Computed values

## La3YO (Pm-3m), on the lattice of La3InO
r²SCAN+SOC results
remark: doubtful
density of electronic states g(E) within roughly 0.2 eV on either side of the Fermi level: 0.749 states/eV per atom

## YPdAlSi$_2$ (I$\bar{4}$m2)
PBEsol results
minimum optical phonon frequency ω$_{min}$ at the Γ point (imaginary modes negative): 96.86 cm-1
basal-plane resistivity due to electron-phonon scattering at room temperature: 38.19 μΩ cm
phonon-limited electrical resistivity ρ$_c$ at room temperature: 27.04 μΩ cm
λ$_e$-ph: 0.354
electron mean free path λ (300 K): 7.211 nm

## AcF$_2$I (P$\bar{3}$m1), uniaxial strain ε = -1.6% along [1$\bar{1}$00]
HSE06+D3(BJ) results
calculated band-gap energy: 5.27 eV

## TaWMo (Amm2)
r2SCAN results
density of electronic states g(E) within roughly 0.2 eV on either side of the Fermi level: 0.442 states/eV per atom
unscreened plasma energy averaged over polarisation directions: 7.185 eV
⟨ρλ⟩ (orientational average): 8.574 10⁻¹⁶ Ω m²

## PdNiGe (P4/nmm), uniaxial strain ε = -1% along [001]
rMS-RPBEl results
density of electronic states g(E) within roughly 0.2 eV on either side of the Fermi level: 0.161 states/eV per atom
ΔE vs. the undeformed cell: 0.759 meV per atom
uniaxial stress σ (positive in tension): -2.111 GPa

## TiNbGaAl (Pmmm), -2% biaxial strain in the (100) plane
HSE06 results
remark: without LO-TO splitting
maximum zone-center phonon frequency (no LO-TO splitting): 345 cm-1

## Ag$_2$SbAlTe$_4$ (I$\bar{4}$)
PBEsol+D3(BJ) results
calculated band-gap energy: 0.63 eV

## MgCdZn$_2$Se$_4$ (I$\bar{4}$2m)
CAM-B3LYP results
Voigt–Reuss–Hill shear modulus: 24.98 GPa
Hill Young's modulus E$_H$: 65.48 GPa
elastic stiffness constant C$_{11}$: 77.21 GPa
elastic stiffness constant C$_{12}$: 46.87 GPa
elastic stiffness constant C$_{13}$: 47.23 GPa
elastic stiffness constant C$_{33}$: 81.16 GPa

## Sc$_2$TaNbGe$_2$ (P$\bar{4}$m2)
LAK results
formation energy from the elements: -0.62 eV atom⁻¹

## ScGa$_4$AlP$_6$ (P3m1)
PET-OMat-S (machine-learned potential) results
remark: doubtful: the cell is unstable against strain in DFT
elastic stiffness constant C$_{11}$: 125.4 GPa
elastic stiffness constant C$_{12}$: 46.86 GPa
elastic stiffness constant C$_{13}$: 39.04 GPa
elastic stiffness constant C$_{33}$: 151.2 GPa
elastic stiffness constant C$_{44}$: -6.40 GPa

## HfTa2 (P-62m)
r2SCAN results
V/N: 19.6 Å³ per atom

## Cu$_3$Al$_5$ (Amm2)
r2SCAN results
electrical resistivity at 300 K: 8.0 μΩ cm

## AgBiOTe (P4/nmm), shear strain of +1.5% between the [001] and [110] directions
r2SCAN results
remark: doubtful: the cell may not be fully relaxed; without LO-TO splitting
maximum zone-center phonon frequency (no LO-TO splitting): 375 cm-1

## SbO2At (Cmcm), +1% biaxial strain in the (001) plane
optB88-vdW results
remark: doubtful: it relaxed to a cell whose proportions differ from the given one's by over 8%
V/N: 24.2 Å³ per atom

## Hf2MnRh (P4/mmm)
PBEsol+SOC results
calculated band-gap energy: 0.00 eV

## CdMgZnSSe2 (Cc), -1.5% uniaxial strain along [010]
r2SCAN results
V/N: 24.5 Å³ per atom

## Al$_4$P$_3$As (P$\bar{4}$m2), (001) in-plane biaxial strain of +1%
r2SCAN results
V/N: 21.3 Å³ per atom

## Hf$_2$Si (I4/mcm), (001) in-plane biaxial strain of +1.2%
HSEsol results
calculated band-gap energy: 0.00 eV

## Sn2AsTe (R-3m)
LDA results
remark: without LO-TO splitting
maximum zone-center phonon frequency (no LO-TO splitting): 140 cm-1

## Na$_3$AsSe$_4$ (I$\bar{4}$3m), lattice fixed to that of Na$_3$PSe$_4$
HSE06 results
calculated E$_g$^dir: 1.582 eV

## CoAsO4 (C2/m), -2.4% biaxial strain in the (100) plane
HSE06+D3(BJ) results
calculated band-gap energy: 4.50 eV

## Sr$_2$HfSnO$_6$ (C2/m)
HSE06 results
calculated band-gap energy: 5.89 eV

## Mg2Zn2S3Se (P3m1), -1% uniaxial strain along [11-20]
LDA results
ΔE vs. the undeformed cell: 0.474 meV per atom
uniaxial stress σ (positive in tension): -0.701 GPa

## NbRuAl$_2$ (P4/mmm)
MACE-MPA-0 (machine-learned potential) results
bulk modulus B$_0$: 163 GPa